DFT results

- 0.25 ML O(hcp)/Ru(0001)-(2×2), surface Ru atom (bonded to O and 9 Ru, and to Cl of the adsorbate; 1.1 Å below the adsorbate-free surface's top heavy atom; one of 6 alike) beside reacted GaCl3 (split into ClGa (on Ru) and 2 × Cl (on Ru)), adsorbate coverage of 0.99 per nm²: r2SCAN ΔSCF on r2SCAN+rVV10 geometries (remark: its lab check passed, but had no case like this; other products may be lower) Ru 3d5/2 binding energy (referenced to the Fermi level, calibrated to one measured line) 280.25 eV, Ru 3d5/2 BE shift from the substrate signal 0.26 eV, Ru 3d5/2 XPS shift due to initial-state effects, measured from the substrate's own peak 0.30 eV, final-state contribution to the Ru 3d5/2 core-level shift relative to the substrate peak -0.04 eV